First-principles data

According to PET-OMAD-S (machine-learned potential), trigonal N2NbTa in P3m1, No. 156 has a C44 of 201.2 GPa, a ν (Hill average) of 0.324, an isotropic aggregate V_P of 6.187 km s⁻¹, an isotropic aggregate V_S of 3.157 km s⁻¹ and an elastic Debye temperature θ_D of 480.9 K.